Simulation summary

According to r2SCAN meta-GGA, N2STh2 (space group P-3m1) has a static dielectric constant κ of 22.

According to r2SCAN meta-GGA, ClLi4N (space group R-3m) has a volume of 12 Å³ per atom.

At the r2SCAN meta-GGA level, YOsH6 (space group I-4m2) (remark: the magnetic order is undecided) shows a net spin moment of 0.1 μB per atom.

At the r2SCAN meta-GGA level, ZrCu3Si2 (space group P4/nmm) shows an electron-phonon resistivity at 300 K of 14 μΩ-cm.

At the HSE06 hybrid DFT level, ClInSe (space group Pmmn) shows a calculated lowest direct bandgap of 1.63 eV.

At the HSE06+D3 level, GaInS3 (space group Cmc2_1) shows an E_f of -0.8 eV/atom.

According to r2SCAN+rVV10, Ge(NH2)2 (space group Cmc21) has an E_f of -0.2 eV/atom.

According to DFT (PBEsol), LaNi2Al4Si (space group Immm) has a volume of 16 Å³ per atom.

According to r2SCAN+rVV10, CsLiO (space group P2_1/c) has a volume of 19 Å³ per atom.

According to r2SCAN, of the electrons alone, at long wavelengths, AlLiMo2O8 (space group P2) has an index of refraction (n) of 2.221 and a refractive index anisotropy (Δn) of 0.297.

According to HSE06 hybrid DFT, AlF4K (space group P4/mbm) has a calculated band-gap energy of 9.5 eV.

According to r2SCAN, of the electrons alone, BiLiS2 (space group C2/m) has a refractive index anisotropy (Δn) of 0.802 and an index of refraction (n) of 3.383.